crystal  symmetry  functional  lowest optical phonon at the zone centre (negative if imaginary) [cm⁻¹]
YInMn2O7  Imma  DFT-PBEsol  38.25